We ran RPBE on the Si vacancy on Ni-terminated δ-Ni2Si(100) (ideal cut, lowest-energy termination) (remark: not checked against measurements; its lowest form is Ni vacancy plus Ni on Si's site) and found that its effective formation energy, measured from the perfectly stoichiometric bulk crystal at 300 °C is 1.36 eV.
We ran DD-RSH-CAM on zirconium on the silicon site in α-quartz SiO₂ (space group P3₂21, #154) (remark: less sure for a partly filled d or f shell; the host's gap may be too wide) and found that its trap level Et − Ev (+1/0) is 2.09 eV and its trap depth Ec − Et (+1/0) is 8.84 eV.
We ran harmonic transition-state theory on RPBE//rev-vdW-DF2 on the reaction NO* → N* + O* on Al-terminated θ-CuAl2(001) (remark: the saddle has no imaginary mode on a rigid slab; the surface itself rearranges) and found that its decadic logarithm of the forward rate coefficient in s⁻¹ at 200 °C is 10.7, its decadic logarithm of the forward rate coefficient in s⁻¹ at 300 °C is 11.1, its decadic logarithm of the forward rate coefficient in s⁻¹ at 400 °C is 11.4 and its log10 of the reverse reaction rate per site in s⁻¹ at unit coverages and 300 °C is -19.3.
We ran PBEsol + non-self-consistent spin-orbit coupling on rescaled r²SCAN geometries on a free-standing 0.42 nm diameter [111] nanowire of Mo3Si (space group Pm-3n) (8 atoms per repeat, as Mo6Si2, 300 K, current along the wire) (remark: not checked against measurements; partly reconstructed from the ideal cut; gapped, so only thermal carriers conduct and the value is very unsure) and found that its ballistic conductance is 0.0002 G₀, its area-normalized ballistic conductance is 0.0001 ×10¹⁵ S/m², its ballistic conductance per unit area normalised by its bulk value is 0.0001 and its σ/σ_bulk in the constant relaxation time approximation with τ = τ_bulk is 0.000.
When polar orthorhombic (Pca21) Hf₀.₅Zr₀.₅O₂ with Ta on 6.25% of the cation sites and N on 3.12% of the anion sites (zero stress, single Hf₁₅Zr₁₅Ta₂O₆₂N₂ SQS, lowest-energy unconstrained switching path found, 32 f.u. reversed) is calculated with r²SCAN (remark: not checked against measurements), the switching barrier Eb is 54.6 meV per formula unit.
We ran r²SCAN + spin-orbit coupling on Lu₅Au₂Te₂ (space group Cmce, #64) (r²SCAN geometry, b < c < a setting) (remark: without dispersion, so weakly bound layers or chains may lie too far apart) and found that its average Fermi velocity is 1.37 ×10⁵ m/s.
We ran HSE on tin on the selenium site in 2H-WSe₂ (space group P6₃/mmc, #194) and found that its luminescence band width at 300 K for capture of an electron by the defect with charge 0 is 0.20 eV.
We ran r²SCAN on an isolated 2.96 nm thick (100) slab of TiN (space group Fm-3m, #225) (14-atomic-layer-thick film) and found that its N(EF) is 0.408 states/(eV atom).